Calculated properties

r²SCAN+rVV10 predicts that one Bi adatom on defective free-standing monolayer 1T-PtSe2 (one Pt vacancy) (adsorption minimum, atom coming from beneath the sheet) has a Bader charge of Bi of 0.69 e, a Hirshfeld moment of Bi of 0.10 μB, a net spin moment of 1 μB, a shortest Bi-Pt distance of 2.70 Å and a shortest Bi-Se distance of 2.80 Å.
HSE06-D3(BJ)//r²SCAN+rVV10 predicts that MoO2Cl2 adsorbed on a full inhibitor layer of CF3C2H4SH (bound by CF3C2H4SH + NH2* → C3H4SF3* + NH3; 3.4 per nm²), less one molecule per cell, on amorphous Si3N4 with 4.3×10¹⁴ cm⁻² NH2 and 4.3×10¹⁴ cm⁻² NH (lateral cell area: 1.16 nm²) (remark: not checked against measurements; one patch of a glass that a learned potential made; the reference layer relaxed to a lower form; the slab has a lower form) has a molecular adsorption energy (negative if bound) of -0.91 eV.